DFT results

Task: estimate the DFT (r2SCAN) result for BiAu3Te4 (space group C2/m).
Answer: average volume per atom 28 Å^3/atom